First-principles data

| formula | case | theory | remark | result |
|---|---|---|---|---|
| clean 2×1-reconstructed Si(001) surface | band of the umbrella of SiH3 bonded to Ge (one mode per cell) at the reacting site after the step SiH4(g) → SiH3* + H* (at neighbouring atoms of two dimers in one row (bare Si and bare Ge)), 2.4 nm² surface cell | rev-vdW-DF2 | not checked against measurements; the product may have lower forms | IR intensity per cell with the field normal to the surface 140 km/mol |
| β-phase Si3N4 (0001) surface with areal densities of 6.0 NH2/nm² and 6.0 NH/nm² | band of the antisymmetric C-H stretch of CH3 bonded to O (mixed with the symmetric C-H stretch of CH3 bonded to C; 2 modes per cell) at the reacting site after the step N-H* + Hf(MeCp)2Me(OMe) → N-Hf(MeCp)2(OMe)* + CH4, 1.5 nm² surface cell | DFT (PBEsol) | not checked against measurements; the product may have lower forms; rough, from few k-points | infrared band strength per cell, summed over the two in-plane axes 54 km/mol |
| otherwise H-passivated (110) surface of Ge | band of the antisymmetric Si-Cl stretch of Cl bonded to Si (one mode per cell) at the reacting site after the step SiH2Cl2(g) → SiHCl2* + H* (at two bonded surface atoms (bare Ge and bare Ge)), 1.4 nm² surface cell | r²SCAN+rVV10 | not checked against measurements; this method's intensities are noisy on Si and Ge, and weak ones by twofold or more; the product may have lower forms | IR intensity per cell with the field normal to the surface 0.0 km/mol |
| (101)-oriented alpha-cristobalite SiO2 with 4.9 surface NH2 sites per nm² | band of the C-C stretch of CH3 bonded to C (mixed with the N-C stretch of CH3 bonded to N; 2 modes per cell) at the reacting site after the step N-H* + Hf(NEtMe)4 → N-Hf(NEtMe)3* + HNEtMe, 1.6 nm² surface cell | rev-vdW-DF2 | not checked against measurements; one of several forms of this termination; the product may have lower forms | IR intensity per cell with the field normal to the surface 25 km/mol |
| fluorinated monoclinic HfO2(-111), with 18.3 F per nm² | band of the Hf-F stretch of F bonded to three Hf (mixed with the skeletal bend at Hf bonded to five F and four O; skeletal bend at Hf bonded to four F and three O; 5 modes per cell), 1.3 nm² cell | r²SCAN+rVV10 | not checked against measurements; less sure, as it couples to atoms that were held | IR intensity per cell with the field normal to the surface 9.3 km/mol |